α-cristobalite SiO2(101) at a hydroxyl coverage of 4.9 nm⁻² (one OH per silanol Si), reaction O-H* + GeCl4 + NMe3 → O-GeCl3* + NMe3·HCl (first ligand exchange), 1.63 nm² surface cell by HSE06-D3(BJ)//r2SCAN+rVV10 with a ωB97M-V cluster correction (remark: not checked against measurements) → co-adsorption energy of both molecules before reaction (negative if bound) -1.36 eV, reaction energy (from the separated reactants to the separated products) -0.57 eV, reaction energy (from the separated reactants to the adsorbed products, before desorption) -1.97 eV, desorption energy of the gaseous product 1.39 eV